Simulation summary

cleavage of bromine from surface-bound SiBr2N(CH3)2, with SiBrN(CH3)2 and Br both staying adsorbed, on Mo3Si(110) terminated by silicon by r2SCAN+rVV10//rev-vdW-DF2 (remark: the same calculation in rev-vdW-DF2 missed its lab check; no saddle was found on the path) => barrier along the proposed path, relative to the adsorbed reactant 0.27 eV
diamond-cubic germanium, substitutional boron atom paired with a hydrogen interstitial, at the measured lattice, charge 0, C3v symmetry, local vibrational mode: the 4th highest of 4, a bend or wag of H across its bond to B, 2-fold degenerate by r²SCAN => harmonic wavenumber ν̃ 488 1/cm, ω_harm (defect H → D) 354 1/cm, harmonic LVM frequency for ¹⁰B instead of ¹¹B at the defect B site 489 1/cm
β-ZrF4 (-111) surface, ligand transfer F* + SiCl4 → Cl* + SiFCl3, which hands Cl to a top Zr atom (originally bonded to 6 F), periodic surface cell, 1.80 nm² in area by rev-vdW-DF2//r2SCAN+rVV10 (remark: not checked against measurements) => E_ads before reaction (negative = bound) -0.39 eV, ΔEr from isolated reactants to desorbed products -0.19 eV, energy of the adsorbed product state with respect to the separated reactants -0.48 eV, desorption energy of the volatile product 0.29 eV
a-SiO2 (4.1 OH/nm²), band of the O-H stretch of hydrogen-bonded OH bonded to Si (the lower in wavenumber of 2 such; one mode per cell) at the reacting site after the step O-SiHCl2* + H2O → O-SiHCl(OH)* + HCl (earlier: SiHCl3 binds at O-H and loses Cl as HCl), computational cell 1.5 nm² in area by r2SCAN+rVV10 (remark: such values missed their lab check in r2SCAN+rVV10; one small patch, and a learned potential made the glass; the product may have lower forms; rough for a hydrogen-bonded group) => Morse-estimated fundamental ν01 2937 1/cm